DFT-r2SCAN predicts that ScMgAuAl [F-43m] has a L* (CIELAB colour) of 70, an a* of 12, a CIE 1976 b* coordinate of -3 and a C* value in CIELAB color space of 13.
DFT-r2SCAN predicts that Pd6AuSb [P-6m2] has a L* (CIELAB colour) of 81, an a* of 1, a CIE 1976 b* coordinate of 4 and a C* value in CIELAB color space of 4.
DFT-r2SCAN gives Hf2NiN [Cmcm] a L* (CIELAB colour) of 73, an a* of 1, a CIE 1976 b* coordinate of 0.00 and a C* value in CIELAB color space of 1.
DFT-r2SCAN predicts that NbIrZn [P-62m] has a L* (CIELAB colour) of 80, an a* of -1, a CIE 1976 b* coordinate of 3 and a C* value in CIELAB color space of 3.
DFT-r2SCAN gives Fe<sub>3</sub>Al [Pm-3n] a L* (CIELAB colour) of 83, an a* of -3, a CIE 1976 b* coordinate of 5 and a C* value in CIELAB color space of 5.
DFT-r2SCAN gives LaNiGeSi [Cmcm] a L* (CIELAB colour) of 74, an a* of 1, a CIE 1976 b* coordinate of 3 and a C* value in CIELAB color space of 3.
DFT-r2SCAN gives SrPt<sub>2</sub>GeSb [P2<sub>1</sub>/m] a L* (CIELAB colour) of 79, an a* of 0.00, a CIE 1976 b* coordinate of 13 and a C* value in CIELAB color space of 13.
DFT-r2SCAN gives La<sub>2</sub>Ag<sub>3</sub>InGa<sub>4</sub> [P-4m2] a L* (CIELAB colour) of 78, an a* of 2, a CIE 1976 b* coordinate of 1 and a C* value in CIELAB color space of 2.